Calculated properties

When yttrium orthoaluminate in #155 (at p = 4 GPa) is calculated with mBJ, the theoretical lowest direct bandgap is 5.991 eV. We ran RPBE on molybdenum in #229 and found that its DOS within ~0.2 eV of EF is 0.625 states/eV per atom and its mean magnitude of the group velocity on the Fermi surface is 7.864 10⁵ m/s.